Within rev-vdW-DF2//r2SCAN+rVV10, the reaction O-H* + Hf(NMe2)4 → O-Hf(NMe2)3* + HNMe2 (Hf(NMe2)4 = tetrakis(dimethylamido)hafnium) at a full inhibitor layer of pivalic acid (bound by tBuCOOH + OH* → C5H9O2* + H2O; 2.8 per nm²), less one molecule per cell, on amorphous SiO$_{2}$ surface with an OH density of 4.1 nm⁻² (1.45 nm² cell) (remark: not checked against measurements; from a constrained structure, not a true saddle; one patch of a glass that a learned potential made; the slab has a lower form; the true top may be higher) is found to have an apparent activation energy relative to the separated reactants of -0.42 eV and an activation barrier relative to the adsorbed state of 0.42 eV. Within r2SCAN+rVV10, the reaction Si-C + H2O → Si-OH + H-C of one molecule with one Si-C bond in organosilicate glass (SiCOH) with CH2 as a quarter of its bridges (modelled as Si32C16O48H32) (at one 1.87 Å bond picked as typical, with the attacked Si bonded to 2 O and 2 C, and the leaving C to 2 H and 2 Si at angles of 108°, 108° and 120° to the bond) (remark: barely checked against measurements; the glass is a bond-switching model; probably about 0.2 eV too low, to judge by coupled cluster on molecules) is found to have a transition-state energy relative to the gas-phase molecule and pristine glass of 1.82 eV and an activation barrier ΔE‡ referenced to the molecule's most stable precursor state at the bond of 2.25 eV.